With GFN1-xTB (tight binding), we obtain for rhombohedral In4NP2As in R3m, #160 (pressure: 6 GPa) a V/N of 22.5 Å3/atom.
Calculations on TiMo5Ge2 in P-4m2 with HSE (remark: without LO-TO splitting) yield an ω_max(Γ) of 350 cm-1.
With r²SCAN, we obtain for tetragonal ScZr2ZnN in P4/mmm, #123 an a-axis lattice constant of 4.438 Å, a cell parameter along the c axis of 4.357 Å, a calculated density of 5.937 g/cm^3 and an average nearest-neighbor distance of 2.381 Å.
Calculations on rhombohedral TaNb3Mo3Al in R3, #146 with vdW-DF2 yield a DOS within ~0.2 eV of EF of 0.698 states/eV per atom.
Calculations on AgCs2GaF6 in P-3m1 (on the lattice of AgTl2GaF6) with GGA-PBEsol yield a lowest zone-center optical phonon frequency (negative if imaginary) of 41.09 cm-1, an orientationally averaged electronic relative permittivity εr,∞ of 2.460, a n∞ (orientational average) of 1.568 and a linear birefringence (e-ray index minus o-ray index) of 0.039.
With r2SCAN+rVV10, we obtain for LaRhGe3 in I4mm a V/N of 19.6 Å3/atom.
Calculations on triclinic Li2ScTlS2Se2 in P1, #1 (uniaxial ε_[010] = -2.25%, ε⊥ = 0) with vdW-DF-cx yield a calculated smallest direct gap of 1.896 eV.
Calculations on orthorhombic PbMgSnS3 in Imm2, #44 with HSE yield an electron band mass of 0.26 m0.